LAK on r2SCAN geometries predicts that an O atom (bonded to 2 In, 1 Ga and 1 Zn; 3.43 Å from the defect) at an O vacancy holding two H (charge +2; as one H on metal and a hydroxyl; the missing O was bonded to 1 In, 1 Ga and 1 Zn; nearest metals Zn at 1.9 Å, Ga at 2.0 Å, In at 2.5 Å, Ga at 2.7 Å and Ga at 3.1 Å) in amorphous InGaZnO4 (remark: such values missed their lab check; a learned potential made the glass) has a ¹⁷O NMR quadrupolar coupling parameter C_Q of 0.27 MHz.
r2SCAN meta-GGA gives an O atom (bonded to 3 Ga; 2.42 Å from the defect) at an O vacancy holding one H (charge -1; as H on metal; the missing O was bonded to 3 Ga; nearest metals Ga at 1.3 Å, Ga at 1.6 Å, Ga at 2.6 Å, Ga at 3.5 Å and Ga at 3.5 Å) in amorphous Ga2O3 (remark: such values missed their lab check; a learned potential made the glass; metals trap two of the electrons, and in HSE06 such forms are almost never as stable as charge +1) a ¹⁷O NMR quadrupolar coupling parameter C_Q of 5.97 MHz and an asymmetry parameter η of the electric field gradient tensor of 0.54.
r2SCAN with semicore states gives an O atom (bonded to 2 Ga and 1 Zn at 1.79 to 2.34 Å) in a-In–Ga–Zn–O with cation ratio In:Ga:Zn = 1:3:6 (quenched, defect-free, sample ID 2) (remark: such values missed their lab check; a learned potential made the glass) a ¹⁷O NMR quadrupolar coupling parameter C_Q of 4.75 MHz.
LAK on r2SCAN geometries gives an O atom (bonded to 1 In and 3 Zn; 3.25 Å from the defect) at an O vacancy holding two H (charge +2; as one H on metal and a hydroxyl; the missing O was bonded to 2 In and 2 Zn; nearest metals Zn at 2.0 Å, In at 2.1 Å, In at 2.6 Å, Zn at 3.0 Å and Zn at 3.0 Å) in a-InZnO (In:Zn = 1:2) (remark: such values missed their lab check; a learned potential made the glass; the sign means little, as η is near 1) a ¹⁷O NMR quadrupolar coupling parameter C_Q of 2.15 MHz.
LAK on r2SCAN geometries predicts that an O atom (bonded to 4 In at 2.13 to 2.38 Å) in a-In–Ga–Zn–O with cation ratio In:Ga:Zn = 2:1:1 (quenched, defect-free, sample ID 7) (remark: such values missed their lab check; a learned potential made the glass; the sign means little, as η is near 1) has a ¹⁷O NMR quadrupolar coupling parameter C_Q of -0.73 MHz.
LAK on r2SCAN geometries predicts that an O atom (bonded to 1 In and 2 Ga; 3.78 Å from the defect) at an O vacancy holding two H (charge +2; as one H on metal and a hydroxyl; the missing O was bonded to 2 In and 1 Ga; nearest metals Ga at 1.9 Å, In at 2.1 Å, In at 2.2 Å, Ga at 3.2 Å and Ga at 3.2 Å) in a-In–Ga–Zn–O with cation ratio In:Ga:Zn = 1:3:2 (remark: such values missed their lab check; a learned potential made the glass) has a ¹⁷O NMR quadrupolar coupling parameter C_Q of 4.71 MHz.
HSE06 on r2SCAN geometries predicts that an O atom (bonded to 1 Ga and 3 Zn at 1.88 to 2.20 Å) in a-In–Ga–Zn–O with cation ratio In:Ga:Zn = 1:1:4 (quenched, defect-free, sample ID 1) (remark: such values missed their lab check; a learned potential made the glass) has a ¹⁷O NMR quadrupolar coupling parameter C_Q of -2.60 MHz.
HSE06 on r2SCAN geometries predicts that an O atom (bonded to 2 In and 1 Ga at 1.83 to 2.10 Å) in a-In–Ga–Zn–O with cation ratio In:Ga:Zn = 10:1:1 (quenched, defect-free, sample ID 1) (remark: such values missed their lab check; a learned potential made the glass) has a ¹⁷O NMR quadrupolar coupling parameter C_Q of 5.04 MHz.
r2SCAN meta-GGA predicts that an O atom (of a hydroxyl; neighbours In at 2.11 Å (which has 5 O), Zn at 2.12 Å (4 O), Zn at 2.42 Å (5 O); H at 0.985 Å; 0.99 Å from the defect) at interstitial H (charge -1; as a hydroxyl; nearest metals Zn at 2.3 Å, Ga at 2.5 Å, In at 2.5 Å, Zn at 2.7 Å and Ga at 2.8 Å) in a-In–Ga–Zn–O with cation ratio In:Ga:Zn = 4:1:1 (remark: such values missed their lab check; a learned potential made the glass; it may ionize in a larger cell; metals trap two of the electrons, and in HSE06 such forms are almost never as stable as charge +1) has a ¹⁷O NMR quadrupolar coupling parameter C_Q of -5.06 MHz and an asymmetry parameter η of the electric field gradient tensor of 0.77.
HSE06 on r2SCAN geometries gives an O atom (bonded to 3 In and 1 Zn at 2.01 to 2.19 Å) in a-In–Ga–Zn–O with cation ratio In:Ga:Zn = 1:1:2 (quenched, defect-free, sample ID 3) (remark: such values missed their lab check; a learned potential made the glass) a ¹⁷O NMR quadrupolar coupling parameter C_Q of -1.57 MHz.
r2SCAN meta-GGA gives an O atom (bonded to 3 In; 2.95 Å from the defect) at an O vacancy holding one H (charge +1; as H on metal; the missing O was bonded to 4 In; nearest metals In at 1.8 Å, In at 2.6 Å, In at 2.6 Å, In at 3.6 Å and In at 3.6 Å) in amorphous In2O3 (remark: such values missed their lab check; a learned potential made the glass; includes a lasting rearrangement of the glass) a ¹⁷O NMR quadrupolar coupling parameter C_Q of 5.34 MHz and an asymmetry parameter η of the electric field gradient tensor of 0.53.
r2SCAN meta-GGA gives an O atom (bonded to 2 In and 1 Ga; 3.09 Å from the defect) at an O vacancy holding one H (charge -1; as H on metal; the missing O was bonded to 3 In and 1 Ga; nearest metals In at 2.0 Å, Ga at 2.1 Å, In at 2.2 Å, In at 2.4 Å and Ga at 3.2 Å) in a-InGaO (In:Ga = 1:1) (remark: such values missed their lab check; a learned potential made the glass; it may ionize in a larger cell; metals trap two of the electrons, and in HSE06 such forms are almost never as stable as charge +1) a ¹⁷O NMR quadrupolar coupling parameter C_Q of 5.55 MHz and an asymmetry parameter η of the electric field gradient tensor of 0.29.
LAK on r2SCAN geometries predicts that an O atom (bonded to 2 In and 1 Ga; 1.67 Å from the defect) at interstitial H (charge -1; as a hydroxyl; nearest metals Ga at 2.3 Å, In at 2.6 Å, In at 2.7 Å, Ga at 2.7 Å and In at 2.9 Å) in a-In–Ga–Zn–O with cation ratio In:Ga:Zn = 2:2:1 (remark: such values missed their lab check; a learned potential made the glass; the structure isn't a minimum in HSE06; metals trap two of the electrons, and in HSE06 such forms are almost never as stable as charge +1) has a ¹⁷O NMR quadrupolar coupling parameter C_Q of 4.83 MHz.
LAK on r2SCAN geometries gives an O atom (bonded to 3 In and 1 Ga at 1.87 to 2.32 Å) in a-In–Ga–Zn–O with cation ratio In:Ga:Zn = 3:1:1 (quenched, defect-free, sample ID 2) (remark: such values missed their lab check; a learned potential made the glass) a ¹⁷O NMR quadrupolar coupling parameter C_Q of 2.62 MHz.
LAK on r2SCAN geometries gives an O atom (bonded to 3 Ga and 1 Zn; 2.75 Å from the defect) at an O vacancy (charge 0; the missing O was bonded to 2 Ga and 2 Zn; nearest metals Ga at 1.5 Å, Ga at 1.7 Å, Zn at 2.5 Å, Zn at 2.6 Å and Ga at 3.3 Å) in amorphous Ga-Zn oxide (Ga:Zn = 5:1) (remark: such values missed their lab check; a learned potential made the glass; the sign means little, as η is near 1) a ¹⁷O NMR quadrupolar coupling parameter C_Q of 2.32 MHz.
LAK on r2SCAN geometries gives an O atom (bonded to 4 In; 2.37 Å from the defect) at an O vacancy holding two H (charge +2; as one H on metal and a hydroxyl; the missing O was bonded to 2 In and 2 Ga; nearest metals Ga at 2.0 Å, In at 2.2 Å, Ga at 2.2 Å, In at 2.7 Å and Ga at 3.4 Å) in a-InGaO (In:Ga = 3:1) (remark: such values missed their lab check; a learned potential made the glass) a ¹⁷O NMR quadrupolar coupling parameter C_Q of 1.71 MHz.